Computed values

D022 Pt₃V [#139], (100)-oriented surface, 3.8 Å thick film by DFT (PBEsol) => workfunction 5.49 eV
GaMg₂ [#189], (101̄0)-oriented surface, 20.1 Å thick film by DFT (PBEsol) => workfunction 3.87 eV